Simulation summary

In5BP4Sb2 in Pm, #6 by PET-OMAD-S (machine-learned potential) => formation energy from the elements -0.05 eV per atom